First-principles data

[r2SCAN] Fe2Ni9Si (space group P4/mmm): elastic constant C13 = 173.1 GPa, elastic constant C33 = 312.5 GPa, elastic constant C44 = 148.6 GPa, largest spin moment on one atom = 3.238 μB, Poisson's ratio (Hill average) = 0.286, longitudinal speed of sound in a polycrystal = 6.534 km/s
[PBEsol] U2N2Te (space group P-3m1, #164): elastic constant C13 = 71.94 GPa, elastic constant C33 = 190.1 GPa, elastic constant C44 = 85.74 GPa, Poisson's ratio (Hill average) = 0.269, longitudinal speed of sound in a polycrystal = 4.351 km/s, transverse speed of sound in a polycrystal = 2.448 km/s
[SG4] Cs2CeI6 (space group P-3m1, #164): elastic constant C13 = 2.56 GPa, elastic constant C33 = 11.65 GPa, elastic constant C44 = 1.21 GPa, Poisson's ratio (Hill average) = 0.312, longitudinal speed of sound in a polycrystal = 1.557 km/s, transverse speed of sound in a polycrystal = 0.813 km/s
[r2SCAN] LuTaN2O (space group P4mm, #99), P = 10 GPa: elastic constant C13 = 144.7 GPa, elastic constant C33 = 199.2 GPa, elastic constant C44 = 18.66 GPa, Poisson's ratio (Hill average) = 0.378
[PBEsol] SnSe (space group P-6m2, #187): elastic constant C13 = 45.03 GPa, elastic constant C33 = 137.0 GPa, elastic constant C44 = 19.46 GPa, Poisson's ratio (Hill average) = 0.366, longitudinal speed of sound in a polycrystal = 3.247 km/s, transverse speed of sound in a polycrystal = 1.494 km/s [measured: SnSe (Pnma): longitudinal speed of sound 2730 m/s (ultrasonic pulse echo), transverse speed of sound 1250 m/s (ultrasonic pulse echo); SnSe (α, Pnma): Poisson's ratio 0.22]
[WC] Ba2HgSe2F2 (space group P-4m2, #115): elastic constant C13 = 39.15 GPa, elastic constant C33 = 56.96 GPa, elastic constant C44 = 30.73 GPa, Poisson's ratio (Hill average) = 0.293, longitudinal speed of sound in a polycrystal = 3.532 km/s, transverse speed of sound in a polycrystal = 1.913 km/s
[WC] MgTiGa2 (space group P4/mmm): elastic constant C13 = 60.15 GPa, elastic constant C33 = 176.6 GPa, elastic constant C44 = 69.87 GPa, Poisson's ratio (Hill average) = 0.209, longitudinal speed of sound in a polycrystal = 5.746 km/s, transverse speed of sound in a polycrystal = 3.483 km/s
[rVV10] RePt2SSe5 (space group P3m1): elastic constant C13 = 31.79 GPa, elastic constant C33 = 41.83 GPa, elastic constant C44 = 23.17 GPa, largest spin moment on one atom = 0.842 μB, Poisson's ratio (Hill average) = 0.276
[PBEsol] PbLiSeF (space group P4/nmm, #129): elastic constant C13 = 39.13 GPa, elastic constant C33 = 65.33 GPa, elastic constant C44 = 26.15 GPa, Poisson's ratio (Hill average) = 0.300, longitudinal speed of sound in a polycrystal = 3.525 km/s, transverse speed of sound in a polycrystal = 1.885 km/s
[r2SCAN+D3(BJ)] Ca2MnO3Br (space group P4/nmm, #129) (remark: not the ground state): elastic constant C13 = 29.01 GPa, elastic constant C33 = 47.57 GPa, elastic constant C44 = 28.25 GPa, largest spin moment on one atom = 3.341 μB, Poisson's ratio (Hill average) = 0.229
[vdW-DF-cx] PtZn3 (space group I4/mmm): elastic constant C13 = 115.0 GPa, elastic constant C33 = 226.7 GPa, elastic constant C44 = 85.47 GPa, Poisson's ratio (Hill average) = 0.340
[r2SCAN+D3(BJ)] 1T-ZrTe2 (space group P-3m1, #164): elastic constant C13 = 10.24 GPa, elastic constant C33 = 36.32 GPa, elastic constant C44 = 14.97 GPa, Poisson's ratio (Hill average) = 0.197
[PBEsol] BaCoNi3O8 (space group R-3m): elastic constant C13 = 41.52 GPa, elastic constant C33 = 125.9 GPa, elastic constant C44 = 17.14 GPa, largest spin moment on one atom = 0.233 μB, Poisson's ratio (Hill average) = 0.334, longitudinal speed of sound in a polycrystal = 5.420 km/s
[PBEsol] InAl4P4As (space group I-4, #82): elastic constant C13 = 61.25 GPa, elastic constant C33 = 117.2 GPa, elastic constant C44 = 54.45 GPa, Poisson's ratio (Hill average) = 0.278, Vickers hardness (empirical estimate) = 6.276 GPa, longitudinal speed of sound in a polycrystal = 6.489 km/s
[PBEsol] Rb2KCu3P2 (space group R-3m, #166): elastic constant C13 = 21.35 GPa, elastic constant C33 = 54.09 GPa, elastic constant C44 = 11.40 GPa, median energy of the optical transitions = 3.481 eV, Poisson's ratio (Hill average) = 0.347, longitudinal speed of sound in a polycrystal = 3.187 km/s
[PBEsol] LiCa2AlSe4 (space group I-4, #82): elastic constant C13 = 32.31 GPa, elastic constant C33 = 26.13 GPa, elastic constant C44 = 13.94 GPa, Poisson's ratio (Hill average) = 0.404, longitudinal speed of sound in a polycrystal = 3.251 km/s, transverse speed of sound in a polycrystal = 1.306 km/s
[rev-vdW-DF2] PbAs2S4 (space group R-3m, #166): elastic constant C13 = 23.83 GPa, elastic constant C33 = 48.41 GPa, elastic constant C44 = 28.08 GPa, Poisson's ratio (Hill average) = 0.236
[rVV10] Cu2RhCo4Ni (space group P4/mmm, #123): elastic constant C13 = 148.3 GPa, elastic constant C33 = 245.2 GPa, elastic constant C44 = 110.6 GPa, largest spin moment on one atom = 1.768 μB, orbital moment of the most magnetic element = 0.115 μB, Poisson's ratio (Hill average) = 0.331
[PBEsol] Pt5Co2Sn (space group I4/mmm, #139), in the unit cell of Ni5Co2Sn: elastic constant C13 = 585.4 GPa, elastic constant C33 = 829.3 GPa, elastic constant C44 = 250.6 GPa, largest spin moment on one atom = 1.456 μB, Poisson's ratio (Hill average) = 0.361, longitudinal speed of sound in a polycrystal = 6.679 km/s
[PBEsol] NaAlSe2 (space group P-3m1, #164): elastic constant C13 = 19.81 GPa, elastic constant C33 = 88.97 GPa, elastic constant C44 = 23.61 GPa, Poisson's ratio (Hill average) = 0.247, longitudinal speed of sound in a polycrystal = 4.721 km/s, transverse speed of sound in a polycrystal = 2.735 km/s
[rev-vdW-DF2] BaBi2O4 (space group R-3m, #166): elastic constant C13 = 29.79 GPa, elastic constant C33 = 60.54 GPa, elastic constant C44 = 6.26 GPa, Poisson's ratio (Hill average) = 0.418
[r2SCAN+rVV10] KPb2F5 (space group I4/mmm): elastic constant C13 = 14.79 GPa, elastic constant C33 = 41.70 GPa, elastic constant C44 = 16.89 GPa, Poisson's ratio (Hill average) = 0.254, longitudinal speed of sound in a polycrystal = 3.150 km/s, transverse speed of sound in a polycrystal = 1.810 km/s
[r2SCAN] YCuTe2 (space group P-3m1, #164): elastic constant C13 = 37.21 GPa, elastic constant C33 = 113.2 GPa, elastic constant C44 = 19.80 GPa, Poisson's ratio (Hill average) = 0.348, longitudinal speed of sound in a polycrystal = 3.568 km/s, transverse speed of sound in a polycrystal = 1.722 km/s
[PBEsol] Mg3Hg2S5 (space group I-4m2), on the lattice of Mg3Hg2Se5: elastic constant C13 = 21.44 GPa, elastic constant C33 = 43.59 GPa, elastic constant C44 = 25.61 GPa, Poisson's ratio (Hill average) = 0.233, longitudinal speed of sound in a polycrystal = 3.782 km/s, transverse speed of sound in a polycrystal = 2.231 km/s